PBEsol on HSE06 geometries predicts that a pair made of Sc incorporated on the Si sublattice and Sc incorporated on the Si sublattice (ScSi–ScSi) in 4H-SiC in P6_3mc, no. 186 (4H polytype, charge -1, spin 1/2, on the quasi-cubic site of Si and the quasi-cubic site of Si, about C1 symmetry, nucleus: C with 4 Si at 1.87 to 1.90 Å, 2.85 Å from the atom with the most spin) has a ¹³C isotropic hyperfine parameter a_iso of 5.09 MHz, an anisotropic ¹³C HFC A_aniso (A∥ = A_iso + 2A_aniso) of 6.91 MHz and a net spin within the atom's Voronoi cell of 0.061 electrons.
HSE06 (partly with r2SCAN force constants) + T-matrix and Boltzmann transport gives Sb incorporated on the Te sublattice (SbTe) in cubic ZnTe (charge -1, no free-carrier scattering, 1e20 defects/cm³) (remark: the same calculation in r2SCAN missed its lab check on dopants that give free carriers; the defect's scattering is probably a little low; the change in the bonds probably reaches beyond the atoms calculated) a lattice thermal conductivity suppression (1 − κL/κL,0) at 300 K of 4.9 % and an extra thermal resistivity at T = 300 K of 2.8 m K/kW.